According to MACE-MPA-0 (machine-learned potential), the Ta-Ru-Mg compound Ta8Ru3Mg (space group #123) (remark: without LO-TO splitting) has a maximum zone-center phonon frequency (no LO-TO splitting) of 246 1/cm.
According to MACE-MPA-0 (machine-learned potential), Ba2Zn4Si3GeO14 (space group #6) has a mean atomic volume of 15 A^3/atom.
At the DFT-PBEsol level, Pb2ZnO3 (lead zinc oxide) (space group #164) shows a lowest q = 0 optical phonon frequency ν_opt (minus sign if imaginary) of -115.8 1/cm.
At the AM05 level, YZr2N3 (yttrium zirconium nitride) (space group #139) shows an average DOS within approximately ±0.2 eV of the Fermi level of 0.268 states/eV per atom.
According to PET-OMat-S (machine-learned potential), the W-Ni compound WNi7 (space group #187) (-3% uniaxial strain along [1-100]) has a strain energy of 8.389 meV/atom and a uniaxial stress (tension positive) of -7.843 GPa.
According to MACE-MPA-0 (machine-learned potential), TaPtSi (space group Pnma) (-0.75% biaxial strain in the (001) plane) has a strain energy of 2.158 meV/atom and a mean in-plane normal stress in the tension-positive convention of -3.118 GPa.
At the PBEsol+SOC level, Sr2HfFeO6 (strontium hafnium iron oxide) (space group #225) shows an average DOS within approximately ±0.2 eV of the Fermi level of 0.361 states/eV per atom, a maximum local spin moment of 1.656 μB and a maximum absolute site-resolved orbital moment m_orb of 0.056 μB.
According to TPSSh, GeAsSe (space group #52) (+4.5% uniaxial strain along [100], other dimensions held) has a calculated bandgap energy of 2.0 eV.